First-principles data

Substitutional Ir on the Al site (Ir_Al) in w-AlN (charge -2, spin 1, about C3v symmetry, nucleus: N with 3 Al at 1.82 to 1.83 Å and 1 Ir at 2.25 Å, 2.25 Å from the atom with the most spin, mean of 3 alike) was studied in DFT-HSE06, where its ¹⁴N Fermi contact hyperfine constant equals 7.96 MHz, its dipolar hyperfine coupling T of ¹⁴N (A∥ = A_iso + 2T) equals 1.81 MHz, its ¹⁴N nuclear quadrupole coupling constant equals 1.22 MHz, its η_Q equals 0.12, its spin-up minus spin-down electron count in the atom's Voronoi cell equals 0.081 electrons and its spin-up minus spin-down s occupation in the atom's PAW sphere equals 0.006 electrons.
Substitutional Ti on the B site (Ti_B) in c-BN (charge 0, spin 1/2, about D2d symmetry, nucleus: N with 4 B at 1.54 to 1.57 Å, 3.99 Å from the atom with the most spin, mean of 8 alike) was studied in DFT-HSE06, where its ¹⁴N Fermi contact hyperfine constant equals 0.88 MHz, its dipolar hyperfine coupling T of ¹⁴N (A∥ = A_iso + 2T) equals 0.14 MHz, its ¹⁴N nuclear quadrupole coupling constant equals -0.43 MHz, its η_Q equals 0.08, its spin-up minus spin-down electron count in the atom's Voronoi cell equals 0.001 electrons and its PAW-sphere p spin population of the atom equals 0.001 electrons.